Calculated properties

When TiSb [Fm-3m] is calculated with r2SCAN, the G-modulus is 44 GPa and the modulus of elasticity in tension is 113 GPa.
When RuGe2 [Cmce] is calculated with r2SCAN, the G-modulus is 73 GPa and the modulus of elasticity in tension is 188 GPa.
When Zr3GaN [Cmcm] is calculated with r2SCAN, the G-modulus is 97 GPa and the modulus of elasticity in tension is 240 GPa.
We ran r2SCAN on Sc9Ga3O2 [P-3m1] and found that its G-modulus is 59 GPa and its modulus of elasticity in tension is 146 GPa.
We ran r2SCAN+rVV10 on Cs3SbI [C2/m] and found that its G-modulus is 5 GPa and its modulus of elasticity in tension is 12 GPa.
When cubic CuTi2S4 is calculated with PBEsol, the G-modulus is 37 GPa and the modulus of elasticity in tension is 100 GPa.
When Pd2As [Cmc21] is calculated with r2SCAN, the G-modulus is 32 GPa and the modulus of elasticity in tension is 88 GPa.
We ran r2SCAN+rVV10 on CoAl15Sb12As4 [R3m] and found that its G-modulus is 27 GPa and its modulus of elasticity in tension is 71 GPa.
When Ni6O7 [P-1] is calculated with r2SCAN+U, the G-modulus is 93 GPa and the modulus of elasticity in tension is 237 GPa.
When Sc2BiSe [R-3m] is calculated with PBEsol, the G-modulus is 42 GPa and the modulus of elasticity in tension is 107 GPa.
We ran r2SCAN+rVV10 on SiC6As2H18Cl4 [P21/c] and found that its G-modulus is 6 GPa and its modulus of elasticity in tension is 14 GPa.
When RaAg2S2 [I41/amd] is calculated with r2SCAN, the G-modulus is 12 GPa and the modulus of elasticity in tension is 32 GPa.
We ran r2SCAN on La3CdAlS7 [P63] and found that its G-modulus is 28 GPa and its modulus of elasticity in tension is 72 GPa.
When Sn3WO6 [R-3] is calculated with r2SCAN, the G-modulus is 27 GPa and the modulus of elasticity in tension is 71 GPa.
We ran r2SCAN on Lu2Se3 (lutetium sesquiselenide) [Fddd] and found that its G-modulus is 33 GPa and its modulus of elasticity in tension is 80 GPa.
When VO (vanadium(II) oxide) [Pmmn] is calculated with r2SCAN+U+rVV10, the G-modulus is 107 GPa and the modulus of elasticity in tension is 270 GPa.
When Ag2InAlTe4 [I-4] is calculated with r2SCAN+rVV10, the G-modulus is 15 GPa and the modulus of elasticity in tension is 41 GPa.
We ran PBEsol on Nd3Cu4Ge4 [Immm] and found that its G-modulus is 64 GPa and its modulus of elasticity in tension is 159 GPa.
When D024 HfPt3 [P63/mmc] is calculated with r2SCAN, the G-modulus is 114 GPa and the modulus of elasticity in tension is 296 GPa.
When FeCo8 [I4/mmm] is calculated with r2SCAN, the G-modulus is 82 GPa and the modulus of elasticity in tension is 216 GPa.
When HfCo3B2 [P6/mmm] is calculated with r2SCAN, the G-modulus is 176 GPa and the modulus of elasticity in tension is 434 GPa.
We ran r2SCAN on La5Si3 [I4/mcm] and found that its G-modulus is 29 GPa and its modulus of elasticity in tension is 74 GPa.
We ran r2SCAN on NiOs2Al3 [Cmmm] and found that its G-modulus is 131 GPa and its modulus of elasticity in tension is 329 GPa.
We ran r2SCAN on CoNi7Si8 [P-1] and found that its G-modulus is 92 GPa and its modulus of elasticity in tension is 238 GPa.